First-principles data

CoCp2 adsorbed on bare Pt(111), coverage 0.94 per nm², intact / rev-vdW-DF2 (remark: at best metastable, as a reacted form is lower in r2SCAN+rVV10) / minimum C-Pt distance between adsorbate C and surface Pt: 2.37 Å